First-principles data

r2SCAN ΔSCF predicts that an In atom (with a share of the trapped electrons; neighbours O at 2.14, 2.27, 2.28, 2.37 and 2.38 Å; nearest metal Zn at 2.76 Å; 1.83 Å from the defect) at an O vacancy (charge 0; the missing O was bonded to 2 In and 2 Zn; nearest metals Zn at 1.6 Å, Zn at 1.8 Å, In at 1.8 Å, In at 2.5 Å and Zn at 3.7 Å) in amorphous indium gallium zinc oxide with an atomic ratio of In:Ga:Zn = 3:1:1 (remark: not checked against measurements; a learned potential made the glass) has a core-level In 3d binding-energy shift (relative to its element's mean in the defect-free film) of -0.14 eV.
r2SCAN ΔSCF gives a metal with a share of the trapped electrons at an O vacancy (charge 0) in amorphous In-Zn oxide (In:Zn = 1:1) (remark: not checked against measurements; a learned potential made the glass; some sites may ionize in a larger cell; some sites aren't minima in HSE06; some sites include a lasting rearrangement of the glass) a core-level In 3d binding-energy shift (relative to its element's mean in the defect-free film, mean over the 6 sites where it's bonded to 5 O) of -0.27 eV.
r2SCAN ΔSCF predicts that an In atom (with a share of the trapped electrons; neighbours O at 2.11, 2.12, 2.21, 2.48 and 2.48 Å; nearest metal In at 3.02 Å; 4.49 Å from the defect) at an O vacancy holding one H (charge -1; as H on metal; the missing O was bonded to 2 In, 1 Ga and 1 Zn; nearest metals Zn at 1.8 Å, Ga at 2.0 Å, In at 2.2 Å, In at 2.6 Å and In at 3.3 Å) in amorphous indium gallium zinc oxide with an atomic ratio of In:Ga:Zn = 3:2:1 (remark: not checked against measurements; a learned potential made the glass; it may ionize in a larger cell; metals trap two of the electrons, and in HSE06 such forms are almost never as stable as charge +1; includes a lasting rearrangement of the glass; without the cell's charged background, about 0.2 eV higher per unit of positive charge) has a core-level In 3d binding-energy shift (relative to its element's mean in the defect-free film) of -0.56 eV.
PBEsol ΔSCF on r2SCAN geometries predicts that Be on In's site next to a vacancy of P in zinc-blende InP in F-43m (charge 0, atom: In with 3 P at 2.60 to 2.66 Å and 1 In at 3.17 Å, 2.1 Å from the defect) (remark: such values missed their lab check, which had only other elements; one k-point can split like atoms by about 0.3 eV) has a core-level In 3d binding-energy shift (relative to the perfect crystal) of -0.08 eV.
LAK ΔSCF on r2SCAN geometries predicts that an In atom (neighbours O at 2.03, 2.06, 2.12 and 2.14 Å; nearest metal Zn at 3.16 Å) in indium zinc oxide (amorphous, 2 In per 1 Zn) (defect-free, quenched sample 5) (remark: not checked against measurements; a learned potential made the glass) has a core-level In 3d binding-energy shift (relative to its element's mean in the defect-free film) of 0.58 eV.
HSE06 ΔSCF on r2SCAN geometries gives an In atom (neighbours O at 2.13, 2.15, 2.17, 2.24, 2.31, 2.37 and 2.59 Å; nearest metal Ga at 3.00 Å) in amorphous indium gallium zinc oxide with an atomic ratio of In:Ga:Zn = 1:2:1 (defect-free, quenched sample 5) (remark: not checked against measurements; a learned potential made the glass) a core-level In 3d binding-energy shift (relative to its element's mean in the defect-free film) of -0.14 eV.
HSE06 ΔSCF on r2SCAN geometries predicts that an In atom (with a share of the trapped electrons; neighbours O at 2.12, 2.15 and 2.20 Å; nearest metal Zn at 2.73 Å; 4.56 Å from the defect) at interstitial H (charge -1; as a hydroxyl; nearest metals Zn at 2.4 Å, Zn at 2.6 Å, Zn at 2.7 Å, Zn at 2.9 Å and Zn at 3.0 Å) in indium zinc oxide (amorphous, 1 In per 5 Zn) (remark: not checked against measurements; a learned potential made the glass; it may ionize in a larger cell; metals trap two of the electrons, and in HSE06 such forms are almost never as stable as charge +1; without the cell's charged background, about 0.2 eV higher per unit of positive charge) has a core-level In 3d binding-energy shift (relative to its element's mean in the defect-free film) of -1.11 eV.
LAK ΔSCF on r2SCAN geometries predicts that an In atom (neighbours O at 2.03, 2.15, 2.16, 2.18, 2.32 and 2.34 Å; nearest metal Ga at 2.97 Å; 2.87 Å from the defect) at interstitial H (charge +1; as a hydroxyl; nearest metals Ga at 2.2 Å, Zn at 2.4 Å, Ga at 2.7 Å, In at 2.8 Å and In at 2.9 Å) in amorphous In-Ga-Zn oxide (In:Ga:Zn = 1:4:1) (remark: not checked against measurements; a learned potential made the glass; without the cell's charged background, about 0.2 eV higher per unit of positive charge) has a core-level In 3d binding-energy shift (relative to its element's mean in the defect-free film) of 0.03 eV.